We ran r2SCAN meta-GGA on BaMg<sub>2</sub>O<sub>3</sub> in Immm and found that its first-neighbor distance r(Mg–O) is 2.02 angstrom and its first-neighbor distance r(Ba–O) is 2.75 angstrom.
We ran r2SCAN meta-GGA on GaRuO<sub>4</sub> in P2<sub>1</sub>/c and found that its first-neighbor distance r(Ru–O) is 1.92 angstrom and its first-neighbor distance r(Ga–O) is 1.97 angstrom.
When Hg<sub>2</sub>(AsO<sub>4</sub>)F in C2/c is calculated with r2SCAN meta-GGA, the first-neighbor distance r(As–O) is 1.69 angstrom, the first-neighbor distance r(Hg–O) is 2.13 angstrom and the first-neighbor distance r(Hg–F) is 2.42 angstrom.
We ran r2SCAN meta-GGA on Sr3Nb2O7 in I4/mmm and found that its first-neighbor distance r(Nb–O) is 2.01 angstrom and its first-neighbor distance r(Sr–O) is 2.42 angstrom.
We ran r2SCAN meta-GGA on YCo<sub>5</sub>Si<sub>3</sub> in P6<sub>3</sub>/m and found that its first-neighbor distance r(Co–Si) is 2.22 angstrom and its first-neighbor distance r(Y–Si) is 2.89 angstrom.
We ran r2SCAN+rVV10 on TlGa<sub>2</sub>PaCl<sub>8</sub> in P2/m and found that its first-neighbor distance r(Pa–Cl) is 2.52 angstrom, its first-neighbor distance r(Ga–Cl) is 2.61 angstrom and its first-neighbor distance r(Tl–Cl) is 3.18 angstrom.
When YPS<sub>4</sub> in I4<sub>1</sub>/acd is calculated with r2SCAN meta-GGA, the first-neighbor distance r(P–S) is 2.03 angstrom and the first-neighbor distance r(Y–S) is 2.82 angstrom.
When Ba<sub>5</sub>Cr<sub>5</sub>O<sub>14</sub> in P-3m1 is calculated with r2SCAN meta-GGA, the first-neighbor distance r(Cr–O) is 1.68 angstrom and the first-neighbor distance r(Ba–O) is 2.66 angstrom.
We ran r2SCAN+rVV10 on Bi<sub>6</sub>TeO<sub>12</sub> in R-3 and found that its first-neighbor distance r(Te–O) is 1.94 angstrom and its first-neighbor distance r(Bi–O) is 2.17 angstrom.
When C<sub>2</sub>H<sub>6</sub>Ag<sub>2</sub>N<sub>12</sub> in C2/c is calculated with r2SCAN+rVV10, the first-neighbor distance r(N–H) is 1.02 angstrom, the N–N nearest-neighbor distance is 1.28 angstrom, the first-neighbor distance r(C–N) is 1.34 angstrom and the first-neighbor distance r(Ag–N) is 2.23 angstrom.
We ran r2SCAN+U on Ba2V3O9 in P21 and found that its first-neighbor distance r(V–O) is 1.66 angstrom and its first-neighbor distance r(Ba–O) is 2.64 angstrom.
We ran r2SCAN+rVV10 on RbCdI2Cl in P21/m and found that its first-neighbor distance r(Cd–Cl) is 2.46 angstrom, its first-neighbor distance r(Cd–I) is 2.78 angstrom and its first-neighbor distance r(Rb–Cl) is 3.17 angstrom.